DFT results

Within r2SCAN + T-matrix and Boltzmann transport, H substituting for C (HC) in 4H-SiC in #186 (4H polytype, quasi-cubic (k) C site, charge +1, H relaxed off the site, no free-carrier scattering, averaged over directions) (remark: this method missed its lab check on dopants that give free carriers; the defect's scattering is probably a little low; rough, as it's largely extrapolated to long waves) is found to have a phonon heat conductivity for 1 × 10²¹ defects per cubic centimeter at 300 K of 40.1 W/(m K).